First-principles data

cassiterite (SnO2), magnesium substituting for tin, charge +1, spin 3/2, about Cs symmetry, nucleus: Sn with 6 O at 2.02 to 2.08 Å, 3.61 Å from the atom with the most spin, mean of 2 alike by r²SCAN on HSE06 geometries (remark: a lower, rearranged state exists; the ground state is unsure; the isotropic part lacks core polarization) → Fermi contact term of the ¹¹⁹Sn hyperfine interaction 16.3 MHz, anisotropic ¹¹⁹Sn hyperfine coupling constant b (A∥ = a + 2b) -0.41 MHz
non-crystalline Si3N4 with 4.3 surface NH2 and 4.3 surface NH per square nanometer, reaction C3H7Cl2Si* + H* → C3H8 + Cl2Si* at a full inhibitor layer of trichloro(propyl)silane (bound by Si(nPr)Cl3 + H* → SiC3H7Cl2* + HCl; 2.6 per nm²), 1.16 nm² cell by HSE06-D3(BJ)//r²SCAN+rVV10 (remark: r2SCAN+rVV10 missed its lab check on layers' densities and losses; its edge-sharing tetrahedra may be unusually reactive; one patch of a glass that a learned potential made; the slab has a lower form) → Ea 3.32 eV, reaction energy to the adsorbed products 0.53 eV, energy of reaction to the separated products 0.64 eV, by-product desorption energy 0.11 eV
scandium and niobium co-doped ZrO2, monoclinic P21/c polymorph, 12.5% and 12.5% of cation sites respectively, stress-free, one quasi-random Zr24Sc4Nb4O64 cell by r²SCAN+rVV10 (remark: not checked against measurements) → Hill bulk modulus, BH 163 GPa, Hill-averaged shear modulus 90 GPa
CO2 adsorbed on the (10-12) facet of NbSi2 with Si as the terminating layer by RPBE//rev-vdW-DF2 (remark: the same calculation in rev-vdW-DF2 missed its lab check; the surface itself rearranges; some starts fell apart, so it may be short-lived) → surface binding energy of the adsorbate, Eb (negative if bound) 0.23 eV, formation energy w.r.t. H2O(g) + CH4(g) + H2(g) 2.25 eV